Crystal  Symmetry  Case  Method  Result
FrGdZnSe3  #63  155Gd Mössbauer effect  r2SCAN+rVV10  Gd isomer shift relative to the SmPd3 source 0.51 mm/s; nuclear quadrupole coupling constant of gadolinium 2.44 mm/s; gadolinium electric field gradient (Vzz) 5.53 ×10²¹ V/m²; asymmetry parameter η of the Gd EFG tensor 0.30
Gd3Cu3Sb4  I-43d  155Gd Mössbauer spectrum  DFT-r2SCAN  Gd isomer shift relative to the SmPd3 source 0.58 mm/s; nuclear quadrupole coupling constant of gadolinium 2.95 mm/s; gadolinium electric field gradient (Vzz) 6.69 ×10²¹ V/m²; asymmetry parameter η of the Gd EFG tensor 0.01
Th2Zn17-type Gd2Co17  -  155Gd Mössbauer effect  DFT-r2SCAN  Gd isomer shift relative to the SmPd3 source 0.21 mm/s; nuclear quadrupole coupling constant of gadolinium 3.32 mm/s; gadolinium electric field gradient (Vzz) 7.53 ×10²¹ V/m²; asymmetry parameter η of the Gd EFG tensor 0.00
GdFeB4  Pbam  155Gd Mössbauer spectrum  DFT-r2SCAN  Gd isomer shift relative to the SmPd3 source 0.48 mm/s; nuclear quadrupole coupling constant of gadolinium -1.64 mm/s; gadolinium electric field gradient (Vzz) -3.73 ×10²¹ V/m²; asymmetry parameter η of the Gd EFG tensor 0.05
LiGd(CO3)2  #15  155Gd Mössbauer effect  DFT-r2SCAN  Gd isomer shift relative to the SmPd3 source 0.65 mm/s; nuclear quadrupole coupling constant of gadolinium 3.37 mm/s; gadolinium electric field gradient (Vzz) 7.65 ×10²¹ V/m²; asymmetry parameter η of the Gd EFG tensor 0.90
GdNiAl4  #63  155Gd Mössbauer effect  DFT-r2SCAN  Gd isomer shift relative to the SmPd3 source 0.50 mm/s; nuclear quadrupole coupling constant of gadolinium 4.44 mm/s; gadolinium electric field gradient (Vzz) 10.1 ×10²¹ V/m²; asymmetry parameter η of the Gd EFG tensor 0.23
NaGdSe2  #166  155Gd Mössbauer effect  r2SCAN+rVV10  Gd isomer shift relative to the SmPd3 source 0.51 mm/s; nuclear quadrupole coupling constant of gadolinium 0.86 mm/s; gadolinium electric field gradient (Vzz) 1.95 ×10²¹ V/m²; asymmetry parameter η of the Gd EFG tensor 0.03
GdCoSi2  Cmcm  155Gd Mössbauer spectrum  DFT-r2SCAN  Gd isomer shift relative to the SmPd3 source 0.53 mm/s; nuclear quadrupole coupling constant of gadolinium 2.93 mm/s; gadolinium electric field gradient (Vzz) 6.66 ×10²¹ V/m²; asymmetry parameter η of the Gd EFG tensor 0.31
TlGdSeS  #160  155Gd Mössbauer effect  r2SCAN+rVV10  Gd isomer shift relative to the SmPd3 source 0.51 mm/s; nuclear quadrupole coupling constant of gadolinium 1.62 mm/s; gadolinium electric field gradient (Vzz) 3.69 ×10²¹ V/m²; asymmetry parameter η of the Gd EFG tensor 0.04
Gd3Ag3Ge2Si  #189  155Gd Mössbauer effect  DFT-r2SCAN  Gd isomer shift relative to the SmPd3 source 0.47 mm/s; asymmetry parameter η of the Gd EFG tensor 0.47
GdIrSi3  I4mm  155Gd Mössbauer spectrum  DFT-r2SCAN  Gd isomer shift relative to the SmPd3 source 0.65 mm/s; nuclear quadrupole coupling constant of gadolinium 1.82 mm/s; gadolinium electric field gradient (Vzz) 4.14 ×10²¹ V/m²; asymmetry parameter η of the Gd EFG tensor 0.00
Ba2GdO4  #139  155Gd Mössbauer effect  DFT-r2SCAN  Gd isomer shift relative to the SmPd3 source 0.07 mm/s; nuclear quadrupole coupling constant of gadolinium 3.20 mm/s; gadolinium electric field gradient (Vzz) 7.28 ×10²¹ V/m²; asymmetry parameter η of the Gd EFG tensor 0.00